Simulation summary

According to rev-vdW-DF2, Ni(dmap)2 adsorbed on Al/Ni-terminated NiAl(110) precovered with 4.9 Al(CH3) per nm² (1.64 nm² cell, dmap: 1-dimethylamino-2-propoxide) (remark: the layer rearranges into a higher form than its reference, and a lower one may exist; an adsorbed state may be short-lived) has a shortest O-Al distance (adsorbate O, surface Al) of 1.91 Å, a C–C bond length in the adsorbate of 1.52 Å, a longest Ni–O bond in the adsorbed species of 1.96 Å, a longest C–O bond in the adsorbed species of 1.45 Å, a longest Ni–N bond in the adsorbed species of 1.95 Å and a longest C–N bond in the adsorbed species of 1.50 Å.